First-principles data

- Sn₃GeO₈ in I4̄2m: rigid-ion Morse (force field) average volume per atom 11 Å^3/atom
- rock-salt VN: MS2 electronic density of states near the Fermi level (within about 0.2 eV) 0.793 states/eV per atom, Fermi velocity averaged over the Fermi surface 4.259 10⁵ m/s